Calculations on TiI4 on clean Mo(110) (non-dissociative adsorption, θ = 0.89 nm⁻²) with rev-vdW-DF2 (remark: partly dissociated, with a bond stretched by over 18%; at best metastable, as a reacted form is lower in r2SCAN+rVV10) yield a shortest adsorbate–surface Ti–Mo distance of 2.53 Å.